DFT results

We ran DFT-r2SCAN on Zr2CuN (Cmcm) and found that its elastic constant (C11) is 297 GPa, its elastic constant (C12) is 94.4 GPa, its elastic constant (C13) is 102 GPa, its elastic constant (C22) is 275 GPa, its elastic constant (C23) is 96.5 GPa and its elastic constant (C33) is 342 GPa.
We ran DFT-r2SCAN on 87R-SiC and found that its elastic constant (C11) is 523 GPa, its elastic constant (C12) is 110 GPa, its elastic constant (C13) is 51.6 GPa, its elastic constant (C33) is 575 GPa, its elastic constant (C44) is 174 GPa and its elastic constant (C14) is 1.8 GPa.
We ran DFT-r2SCAN on CaAgP3O9 (P-1) and found that its elastic constant (C45) is 4.3 GPa, its elastic constant (C46) is 2.8 GPa and its elastic constant (C56) is 2.1 GPa.
When orthorhombic Zr2Ni2Si3 (Cmcm) is calculated with DFT-r2SCAN, the elastic constant (C11) is 277 GPa, the elastic constant (C12) is 97.1 GPa, the elastic constant (C13) is 129 GPa, the elastic constant (C22) is 336 GPa, the elastic constant (C23) is 100 GPa and the elastic constant (C33) is 286 GPa.
When TiTa2W3 (P4/mmm) is calculated with DFT-r2SCAN, the elastic constant (C11) is 335 GPa, the elastic constant (C12) is 182 GPa, the elastic constant (C13) is 189 GPa, the elastic constant (C33) is 326 GPa, the elastic constant (C44) is 57.6 GPa and the elastic constant (C66) is 61.5 GPa.
When C7H7LiO4 (P21/c) is calculated with r2SCAN+rVV10, the elastic constant (C11) is 23.6 GPa, the elastic constant (C12) is 14.4 GPa, the elastic constant (C13) is 11.0 GPa, the elastic constant (C22) is 20.8 GPa, the elastic constant (C23) is 14.0 GPa and the elastic constant (C33) is 24.9 GPa.
We ran DFT-r2SCAN on monoclinic Zr2IrP (P2_1/m) and found that its elastic constant (C11) is 298 GPa, its elastic constant (C12) is 141 GPa, its elastic constant (C13) is 114 GPa, its elastic constant (C22) is 234 GPa, its elastic constant (C23) is 123 GPa and its elastic constant (C33) is 227 GPa.
When Y4PdTe2Se (P2/m) is calculated with r2SCAN+rVV10, the elastic constant (C11) is 109 GPa, the elastic constant (C12) is 39.9 GPa, the elastic constant (C13) is 47.2 GPa, the elastic constant (C22) is 116 GPa, the elastic constant (C23) is 52.3 GPa and the elastic constant (C33) is 99.8 GPa.
We ran DFT-r2SCAN on trigonal Y2Pd12Si7 (P-3) and found that its elastic constant (C15) is 0.5 GPa.
When trigonal Sr6RhPt (P-31c) is calculated with DFT-r2SCAN, the elastic constant (C11) is 34.2 GPa, the elastic constant (C12) is 11.5 GPa, the elastic constant (C13) is 13.3 GPa, the elastic constant (C33) is 42.0 GPa, the elastic constant (C44) is 12.4 GPa and the elastic constant (C15) is -0.4 GPa.
We ran DFT-r2SCAN on tetragonal PtCuAu (I4mm) and found that its elastic constant (C11) is 266 GPa, its elastic constant (C12) is 147 GPa, its elastic constant (C13) is 178 GPa, its elastic constant (C33) is 206 GPa, its elastic constant (C44) is 72.8 GPa and its elastic constant (C66) is 46.3 GPa.
We ran DFT-r2SCAN on tetragonal Ca4Al6O12(SO4) (I-4) and found that its elastic constant (C16) is -0.7 GPa.
We ran DFT-r2SCAN on monoclinic CuMg2V2O8 (P2_1/c) and found that its elastic constant (C46) is 4.4 GPa.
When orthorhombic SmMnSi2 (Cmcm) is calculated with DFT-r2SCAN, the elastic constant (C11) is 154 GPa, the elastic constant (C12) is 46.5 GPa, the elastic constant (C13) is 44.3 GPa, the elastic constant (C22) is 195 GPa, the elastic constant (C23) is 64.8 GPa and the elastic constant (C33) is 152 GPa.
When tetragonal Ta4NiSi (P4/mcc) is calculated with DFT-r2SCAN, the elastic constant (C11) is 387 GPa, the elastic constant (C12) is 153 GPa, the elastic constant (C13) is 139 GPa, the elastic constant (C33) is 422 GPa, the elastic constant (C44) is 140 GPa and the elastic constant (C66) is 138 GPa.
When Mn3Fe2Sb(PO4)6 (P1) is calculated with r2SCAN+U, the elastic constant (C24) is 6.3 GPa, the elastic constant (C25) is 15.0 GPa, the elastic constant (C26) is -3.9 GPa, the elastic constant (C34) is 0.4 GPa, the elastic constant (C35) is 19.5 GPa and the elastic constant (C36) is 4.0 GPa.
We ran DFT-r2SCAN on monoclinic Ti5Se8 (C2/m) and found that its elastic constant (C44) is 44.5 GPa, its elastic constant (C55) is 41.4 GPa, its elastic constant (C66) is 46.8 GPa, its elastic constant (C15) is -1.0 GPa, its elastic constant (C25) is -10.0 GPa and its elastic constant (C35) is 4.0 GPa.
We ran DFT-r2SCAN on rhombohedral Sc4RhZn2Al (R-3m) and found that its elastic constant (C11) is 160 GPa, its elastic constant (C12) is 74.0 GPa, its elastic constant (C13) is 45.7 GPa, its elastic constant (C33) is 201 GPa, its elastic constant (C44) is 43.8 GPa and its elastic constant (C14) is -18.1 GPa.
We ran DFT-r2SCAN on monoclinic Mg2TaPt3Sb3 (Cc) and found that its elastic constant (C46) is -10.3 GPa.
We ran DFT-r2SCAN on Ti2Ta2Mo3 (C2/m) and found that its elastic constant (C46) is -19.0 GPa.
We ran r2SCAN+U on tetragonal NiPtSbO6 (P4_2nm) and found that its elastic constant (C11) is 255 GPa, its elastic constant (C12) is 189 GPa, its elastic constant (C13) is 151 GPa, its elastic constant (C33) is 441 GPa, its elastic constant (C44) is 92.0 GPa and its elastic constant (C66) is 188 GPa.
When triclinic Ag5(BF4)2F4 (P-1) is calculated with DFT-r2SCAN, the elastic constant (C24) is -0.3 GPa, the elastic constant (C25) is -2.9 GPa, the elastic constant (C26) is 9.7 GPa, the elastic constant (C34) is 4.9 GPa, the elastic constant (C35) is 2.3 GPa and the elastic constant (C36) is 7.5 GPa.
When Sr6Se5 (C2/m) is calculated with r2SCAN+rVV10, the elastic constant (C44) is 30.8 GPa, the elastic constant (C55) is 31.4 GPa, the elastic constant (C66) is 25.7 GPa, the elastic constant (C15) is -7.4 GPa, the elastic constant (C25) is 7.2 GPa and the elastic constant (C35) is 0.1 GPa.
When monoclinic Sr3Al2Bi4 (C2/c) is calculated with r2SCAN+rVV10, the elastic constant (C11) is 68.0 GPa, the elastic constant (C12) is 18.1 GPa, the elastic constant (C13) is 23.5 GPa, the elastic constant (C22) is 82.6 GPa, the elastic constant (C23) is 17.2 GPa and the elastic constant (C33) is 52.5 GPa.
When Mg4PdAu2 (R-3m) is calculated with DFT-r2SCAN, the elastic constant (C11) is 127 GPa, the elastic constant (C12) is 61.3 GPa, the elastic constant (C13) is 52.2 GPa, the elastic constant (C33) is 124 GPa, the elastic constant (C44) is 37.4 GPa and the elastic constant (C14) is -2.3 GPa.
We ran DFT-r2SCAN on Hf2Zr2C3 (C2/m) and found that its elastic constant (C46) is 3.3 GPa.
When triclinic AuPS4 (P-1) is calculated with r2SCAN+rVV10, the elastic constant (C45) is -16.1 GPa, the elastic constant (C46) is -13.2 GPa and the elastic constant (C56) is 11.1 GPa.
We ran DFT-r2SCAN on BaNiSi (Cmce) and found that its elastic constant (C44) is 47.2 GPa, its elastic constant (C55) is 13.2 GPa and its elastic constant (C66) is 12.8 GPa.
We ran DFT-r2SCAN on Y3Fe2Sn4 (P-1) and found that its elastic constant (C24) is 5.7 GPa, its elastic constant (C25) is 5.1 GPa, its elastic constant (C26) is -0.2 GPa, its elastic constant (C34) is -14.2 GPa, its elastic constant (C35) is -5.3 GPa and its elastic constant (C36) is 1.4 GPa.
We ran DFT-r2SCAN on monoclinic HfNiZn11 (C2/m) and found that its elastic constant (C11) is 169 GPa, its elastic constant (C12) is 83.1 GPa, its elastic constant (C13) is 78.3 GPa, its elastic constant (C22) is 182 GPa, its elastic constant (C23) is 85.8 GPa and its elastic constant (C33) is 194 GPa.
We ran r2SCAN+rVV10 on monoclinic BaMnSe3 (C2/c) and found that its elastic constant (C11) is 75.4 GPa, its elastic constant (C12) is 28.9 GPa, its elastic constant (C13) is 24.1 GPa, its elastic constant (C22) is 76.1 GPa, its elastic constant (C23) is 26.9 GPa and its elastic constant (C33) is 89.7 GPa.
When monoclinic BaYAgTe2Se (C2/m) is calculated with r2SCAN+rVV10, the elastic constant (C44) is 23.4 GPa, the elastic constant (C55) is 16.8 GPa, the elastic constant (C66) is 31.0 GPa, the elastic constant (C15) is 1.2 GPa, the elastic constant (C25) is -0.6 GPa and the elastic constant (C35) is 5.9 GPa.